We ran WC on TaSi2C3 (110) [#36] (14.7-Å-thick slab) (remark: doubtful: it includes the strain energy of another functional's geometry) and found that its specific surface energy is 2.47 J/m2.
We ran DFT-r2SCAN on a (11-20) surface slab of Ca2SF2 (film thickness ~10 Å, plane indexed on the ordered lattice, Sr replacing the outermost Ca atoms) and found that its ionization energy is 4.14 eV.